Calculated properties

Calculations on Sc₂ZnSnO₆ (R3, No. 146) with MACE-MPA-0 (machine-learned potential) yield a volume of 12.0 Å³ per atom.
Calculations on HfVSi2O7 (C2) (at 4.5 GPa) with BEEF-vdW yield a volume of 11.6 Å³ per atom.
Calculations on W₂Pt (I4/mcm, No. 140) (fixed W₂Co cell) with EAM (force field) (remark: without LO-TO splitting) yield a highest zone-center phonon of 275 cm⁻¹.
With BEEF-vdW, we obtain for LaLu₂NO₂ (P3̄m1, No. 164) a density of states within about 0.2 eV of the Fermi level of 0.178 states/eV per atom.
Calculations on A15 V₃Au (Pm3̄n, No. 223) (ε_biax = -1.6% in the (110) plane) with HSE (remark: without LO-TO splitting) yield a highest zone-center phonon of 287 cm⁻¹.
Calculations on Hf3TiCN2 (I4mm) with MACE-MPA-0 (machine-learned potential) yield an elastic constant C44 of 138.5 GPa, a Poisson's ratio (Hill average) of 0.247, a longitudinal speed of sound in a polycrystal of 6.044 km/s, a transverse speed of sound in a polycrystal of 3.505 km/s and an elastic Debye temperature of 493.9 K.
With PET-OMat-S (machine-learned potential), we obtain for TiAl3-type TaNi₃ a lowest optical phonon at the zone centre (negative if imaginary) of 157.8 cm⁻¹.
With PET-OMat-S (machine-learned potential), we obtain for SrLaPd₂Sb₂ (P3̄m1, No. 164) an elastic constant C44 of 22.61 GPa, a Poisson's ratio (Hill average) of 0.343, a longitudinal speed of sound in a polycrystal of 3.649 km/s, a transverse speed of sound in a polycrystal of 1.784 km/s and an elastic Debye temperature of 199.4 K.
With r2SCAN+D3(BJ), we obtain for Cs2K2OAt2 (I4/mmm) (on the lattice of Cs2Rb2OAt2) a static dielectric constant of 8.3.
With r2SCANh, we obtain for TeP2O6F2 (P-3) (+0.5% biaxial strain in the (0001) plane) a theoretical band gap of 4.99 eV.
Calculations on Rb₂CaMgAs₂ (P4̄m2, No. 115) with GGA-PBEsol yield a lowest optical phonon at the zone centre (negative if imaginary) of 62.91 cm⁻¹.
With r²SCAN, we obtain for β-HfMo₂O₈ (ε_biax = -1% in the (001) plane) a theoretical band gap of 3.30 eV.
Calculations on BeZn₂S₃ (Imm2, No. 44) with GGA-PBEsol yield a density of 3.763 g/cm³, a mean distance to the nearest neighbour of 2.171 Å, a lattice constant a of 3.651 Å, a lattice constant b of 10.96 Å, a lattice constant c of 5.203 Å and a mean distance from the Be site to its 4 nearest neighbours of 2.120 Å.
With HISS+SOC, we obtain for CdSnSSe (P-6m2) (on the lattice of CdPbSSe) a theoretical band gap of 0.59 eV.
With EAM (force field), we obtain for TaPt (Pmma, No. 51) (uniaxial [001] strain of +2%, laterally clamped) (remark: doubtful: it relaxed to a cell whose proportions differ from the given one's by over 8%) a lowest optical phonon at the zone centre (negative if imaginary) of -74.50 cm⁻¹.
With HSE, we obtain for Mg₃Hg₂O₅ (I4/mmm, No. 139) a density of states within about 0.2 eV of the Fermi level of 0.043 states/eV per atom.